Simulation summary

Nb₂TiB₄ in Immm | PBEsol | crystal density: 6.55 g/cm^3 | E_hull (compound itself excluded from the hull): 17 meV per atom | N(EF): 0.19 per eV per atom
V₂Mg₂CuO₈ in P2₁/c | r2SCAN+U | crystal density: 3.95 g/cm^3 | E_hull (compound itself excluded from the hull): 8 meV per atom
FeBiCa₂S₅ in Pnma | r2SCAN+rVV10 | theoretical Eg: 1.10 eV
Ti₄CaN₅ in I4/m | r2SCAN | B0: 244 GPa
Pd₅La (213̄1) in P6/mmm | r2SCAN | WF: 4.27 eV
aluminum telluride in R3̄c | HSE06 | theoretical Eg^dir: 0.89 eV | theoretical band gap with SOC: 0.63 eV; vs measured: Al2Te3 (phase not stated): band gap 2.4 eV; Al2Te3 (wurtzite, P63mc): optical gap 2.2 eV (300 K)
Bi₂Ti₂SrO in P4/mmm | r2SCAN+rVV10 | formation enthalpy: -1.39 eV atom⁻¹
1T-NiLi₂O₂, ion: Li, by: vacancy, directions: 1 | a search for hops corrected in HSE06 (with a learned potential, which alone relaxed some or all structures) | V_Li hopping barrier E_mig for the easiest percolating pathway at the HSE06 level: 0.33 eV
RuNb₄ (022̄1) in R3̄m | r2SCAN | surface formation energy: 2.72 J/m²
ScMoN2 in R-3m | r2SCAN | crystal density: 6.65 g/cm^3 | E_hull (compound itself excluded from the hull): 64 meV per atom | energy of cohesion: 6.11 eV atom⁻¹ | N(EF): 0.22 per eV per atom
ZrBi₂O₅ in Pnma | HSE06 | theoretical Eg^dir: 2.41 eV | theoretical band gap with SOC: 2.01 eV
zirconium pentatelluride in Cmcm | r2SCAN+rVV10 | mean atomic volume: 33.9 Å3/atom